Within EAM (force field), tetragonal Fe3Pd4Ni [No. 139] is found to have a bulk modulus B0 of 172 GPa.
Within HSEsol, tetragonal CsRbCd2Sb2 [No. 99] is found to have a bulk modulus B0 of 21 GPa.
Within PET-OMat-S (machine-learned potential), trigonal NbMoCN [No. 164] (SL with (m, n) = (2, 2)) is found to have a bulk modulus B0 of 319 GPa.
Within PET-MAD-S 1.6 (machine-learned potential), monoclinic Zr2WSiGe [No. 10] (SL with (m, n) = (4, 4)) is found to have a bulk modulus B0 of 151 GPa.
monoclinic HfZrTi2Ge2 [No. 11] (SL with (m, n) = (2, 2)) was studied in PET-OMAD-S (machine-learned potential), where its bulk modulus B0 equals 120 GPa.
tetragonal TaZrInGa [No. 99] was studied in GGA-PBEsol, where its bulk modulus B0 equals 132 GPa.
Within GGA-PBEsol, Pd2Te [P63/mmc] is found to have a bulk modulus B0 of 131 GPa.
Within MACE-MPA-0 (machine-learned potential), monoclinic Co8FeAg [No. 13] (SL with (m, n) = (2, 2)) is found to have a bulk modulus B0 of 170 GPa.
orthorhombic LaGaTe2 [No. 31] was studied in MACE-MPA-0 (machine-learned potential), where its bulk modulus B0 equals 43 GPa.
CuGeAsS [R3m] was studied in MACE-MPA-0 (machine-learned potential), where its bulk modulus B0 equals 61 GPa.
TaNbS4 [P-3m1] (1 + 1 superlattice) was studied in rVV10, where its bulk modulus B0 equals 48 GPa.
Within r²SCAN, tetragonal ordered Cd0.5Hg0.5Se [No. 115] (SL with (m, n) = (3, 3)) is found to have a bulk modulus B0 of 51 GPa.
Within HSE, hexagonal ordered Ba0.5Sr0.5O [No. 187] (SL with (m, n) = (1, 1)) is found to have a bulk modulus B0 of 81 GPa.
rhombohedral CrGeO2 [No. 166] was studied in PET-OMat-S (machine-learned potential), where its bulk modulus B0 equals 132 GPa.
V2CoIrNi2Si6 [Pm] (1 + 1 superlattice) was studied in MACE-MPA-0 (machine-learned potential), where its bulk modulus B0 equals 153 GPa.
Within HSE, Mg4ZnSiAl4 [Pmma] (2 + 2 superlattice) is found to have a bulk modulus B0 of 59 GPa.